First-principles data

compound  space group  theory  remark  result
SrRuGe3  I4mm  r2SCAN  -  average Bader volume of Sr 18.1 Å3; average Bader volume of Ru 21.4 Å3; average Bader volume of Ge 20.7 Å3
triclinic C2H6MnO6P2  P-1  r²SCAN+rVV10  -  effective mass of electrons 10.00 mₑ
Sr5Zn3  P4/mmm  r2SCAN  -  shear elastic modulus 13.7 GPa; Young's modulus E 33.7 GPa; Poisson's coefficient ν 0.23; density 3.72 g/cm3; bulk modulus under hydrostatic loading 20.9 GPa; AU 0.17
monoclinic BaIn2Si3O10  P2_1/m  r2SCAN  -  effective electron mass at 5° to the c direction 0.41 mₑ; effective mass of electrons in the plane perpendicular to that direction 0.46 mₑ
HfZrTiNiPd3As4  Pm  r2SCAN  -  Zr quadrupolar coupling magnitude 19.9 MHz; highest NQR transition frequency for Zr 5.27 MHz; principal component of the electric field gradient at the titanium site -1.25 ×10²¹ V/m²; (Vxx − Vyy)/Vzz at the Ti site 0.52; Ti quadrupolar coupling magnitude 7.45 MHz; highest NQR transition frequency for Ti 1.55 MHz
tetragonal WMn4Al3  P4/mmm  r2SCAN  -  product of resistivity and electron mean free path along the least favourable axis 677 ×10⁻¹⁶ Ω m²
Y2RhSnSi  C2/m  r2SCAN  metallic, and in good metals electrons carry most of the heat  bulk/shear modulus ratio 1.68; longitudinal wave speed cL 5.09 km s⁻¹; transverse acoustic velocity 2.93 km s⁻¹; vm 3.25 km s⁻¹; Debye characteristic temperature 347 K; κ_min 0.78 W/m-K
tetragonal Y2Nb2Ge2C  I4/mmm  r2SCAN  -  wavelength of the reflectance dip 440 nm; reflectance at the local minimum of the reflection spectrum 41 %
cubic Cs2RbTlF6  Fm-3m  r²SCAN shifted to the HSE06 gap  -  direct optical absorption onset E_onset at 10 μm⁻¹ 6.94 eV; direct-transition absorption coefficient α(589 nm) 0.00 per μm; ideal solar conversion efficiency of a 0.5 micron thick PV cell without phonon-assisted absorption 0.0 %
monoclinic TlMnFe2Br8  Cm  HSE06  -  magnitude of the largest Mn magnetic moment within atomic spheres 4.47 μB; magnitude of the largest Fe magnetic moment within atomic spheres 3.90 μB; magnitude of the largest Br magnetic moment within atomic spheres 0.16 μB
orthorhombic TaFe5Pt6  Cmmm  r2SCAN  metallic, and in good metals electrons carry most of the heat  bulk/shear modulus ratio 2.25; longitudinal wave speed cL 4.74 km s⁻¹; transverse acoustic velocity 2.51 km s⁻¹; vm 2.80 km s⁻¹; Debye characteristic temperature 344 K; κ_min 0.92 W/m-K
KLiN2H4S2O6  P21  r2SCAN  -  calculated energy band gap 6.16 eV